r2SCAN+rVV10 predicts that the reaction O-H* + WCl6 → O-WCl5* + HCl (first ligand exchange) on hydroxylated α-cristobalite SiO2(101) (single silanols, 4.9 OH/nm²) (1.63 nm² supercell) has a highest occupied level of the slab (before the step, relative to vacuum) of -8.31 eV, a lowest unoccupied level of the slab (before the step, relative to vacuum) of -1.59 eV, a highest occupied level of the slab (after the step, with any gaseous product gone, relative to vacuum) of -8.19 eV and a lowest unoccupied level of the slab (after the step, with any gaseous product gone, relative to vacuum) of -5.99 eV. r2SCAN+rVV10 predicts that the reaction N-Ta(NH2)2(NMe2)2* + NH3 → N-Ta(NH2)3(NMe2)* + HNMe2 (co-reactant's ligand exchange; following N-H* + Ta(NMe2)5 → N-Ta(NMe2)4* + HNMe2 and then N-Ta(NMe2)4* + NH3 → N-Ta(NH2)(NMe2)3* + HNMe2 and then N-Ta(NH2)(NMe2)3* + NH3 → N-Ta(NH2)2(NMe2)2* + HNMe2; the grafted Ta is bonded to one NH of the surface) on β-Si3N4(0001) (NH2: 6.0/nm², NH: 6.0/nm²) (1.50 nm² supercell) has a highest occupied level of the slab (after the step, with any gaseous product gone, relative to vacuum) of -4.30 eV, a lowest unoccupied level of the slab (after the step, with any gaseous product gone, relative to vacuum) of -1.08 eV and a change in the cell's outward dipole (after the step, with any gaseous product gone, from the surface before the step) of 0.06 e Å.